Within r2SCAN+U, Na1 O5 P1 U1 in C2/c is found to have an O 2p orbital occupancy per atom of 4.9 and a barycentre of the filled part of the O 2p band referenced to the valence band edge Ev of -4.66 eV.

intermetallic MgPd5In2 in I4/mmm was studied in r²SCAN, where its Pd 4d orbital occupancy per atom equals 9.4, its normalized first moment of the occupied Pd 4d projected density of states about EF equals -2.99 eV, its In 5s orbital occupancy per atom equals 1.1, its normalized first moment of the occupied In 5s projected density of states about EF equals -6.61 eV, its In 5p orbital occupancy per atom equals 2.1 and its normalized first moment of the occupied In 5p projected density of states about EF equals -3.83 eV.

calcium manganese pyrophosphate in P-1 was studied in r2SCAN+U, where its Mn 3d orbital occupancy per atom equals 5.2, its barycentre of the filled part of the Mn 3d band referenced to the valence band edge Ev equals -1.85 eV, its P 3p orbital occupancy per atom equals 1.1, its barycentre of the filled part of the P 3p band referenced to the valence band edge Ev equals -6.16 eV, its O 2p orbital occupancy per atom equals 5.1 and its barycentre of the filled part of the O 2p band referenced to the valence band edge Ev equals -3.82 eV.

Ge3 K2 Te5 in C2/m was studied in r2SCAN+rVV10, where its K 3p orbital occupancy per atom equals 6.0, its barycentre of the filled part of the K 3p band referenced to the valence band edge Ev equals -14.33 eV, its Ge 4s orbital occupancy per atom equals 1.7, its barycentre of the filled part of the Ge 4s band referenced to the valence band edge Ev equals -7.71 eV, its Ge 4p orbital occupancy per atom equals 2.2 and its Te 5s orbital occupancy per atom equals 1.8.

Within r²SCAN, intermetallic Y2ScIn2 in Immm is found to have an In 5p orbital occupancy per atom of 2.6 and a normalized first moment of the occupied In 5p projected density of states about EF of -1.64 eV.

Sr6MgZn2 in Immm was studied in r²SCAN, where its Zn 3d orbital occupancy per atom equals 10 and its normalized first moment of the occupied Zn 3d projected density of states about EF equals -7.24 eV.

bismuth cadmium platinum oxide (Bi2CdPtO6) in R3 was studied in r²SCAN, where its Pt 5d orbital occupancy per atom equals 7.6, its barycentre of the filled part of the Pt 5d band referenced to the valence band edge Ev equals -3.80 eV, its O 2p orbital occupancy per atom equals 5.0 and its barycentre of the filled part of the O 2p band referenced to the valence band edge Ev equals -3.51 eV.

Within r²SCAN, La2Pd3AuSn4 in P-4m2 is found to have an Au 5d orbital occupancy per atom of 9.6, a normalized first moment of the occupied Au 5d projected density of states about EF of -5.03 eV, a Sn 5s orbital occupancy per atom of 1.4, a normalized first moment of the occupied Sn 5s projected density of states about EF of -7.69 eV, a Sn 5p orbital occupancy per atom of 2.8 and a normalized first moment of the occupied Sn 5p projected density of states about EF of -2.92 eV.